Within r2SCAN+rVV10, an orthorhombic (Pca2_1) HfO₂(001) ferroelectric capacitor with Ti-terminated TiN(111) electrodes at zero bias (8 cation planes thick, rock-salt TiN strained to fit the film, abrupt single-domain model, polarization counted from cubic fluorite, with 1/2 O removed for each outermost cation at its top interface, polarized away from the top interface, planes counted from the interface that the polarization points away from) (remark: not checked against measurements) is found to have an out-of-plane polar cation–anion displacement δz in cation plane 2 of 0.27 angstrom, an out-of-plane polar cation–anion displacement δz in cation plane 3 of 0.28 angstrom, an out-of-plane polar cation–anion displacement δz in cation plane 4 of 0.29 angstrom, an out-of-plane polar cation–anion displacement δz in cation plane 5 of 0.29 angstrom, an out-of-plane polar cation–anion displacement δz in cation plane 6 of 0.29 angstrom and an out-of-plane polar cation–anion displacement δz in cation plane 7 of 0.29 angstrom. the short-circuited W(110)/Pca2_1-Hf₀.₅Zr₀.₅O₂(001)/W(110) heterostructure (film of 8 cation layers, cation-ordered alloy, lattice-matched bcc W, sharp interfaces and a single domain, cubic fluorite as the P = 0 reference, upward polarization, one extra H atom between bottom-counted cation planes 3 and 4, areal density (1/79) Å⁻², no net charge in the cell, plane numbering starting at the interface P points away from) was studied in r2SCAN+rVV10 (remark: not checked against measurements), where its out-of-plane polar cation–anion displacement δz in cation plane 2 equals 0.25 angstrom, its out-of-plane polar cation–anion displacement δz in cation plane 3 equals 0.28 angstrom, its out-of-plane polar cation–anion displacement δz in cation plane 4 equals 0.34 angstrom, its out-of-plane polar cation–anion displacement δz in cation plane 5 equals 0.34 angstrom, its out-of-plane polar cation–anion displacement δz in cation plane 6 equals 0.34 angstrom and its out-of-plane polar cation–anion displacement δz in cation plane 7 equals 0.34 angstrom.